- AlB<sub>3</sub>P<sub>4</sub> [P-43m]: PBE isotropic shear modulus μ (Hill approximation) 102.3 GPa, Young's modulus (Voigt–Reuss–Hill average) 243.0 GPa, second-order elastic constant C<sub>11</sub> 240.2 GPa, second-order elastic constant C<sub>12</sub> 74.62 GPa, second-order elastic constant C<sub>44</sub> 117.8 GPa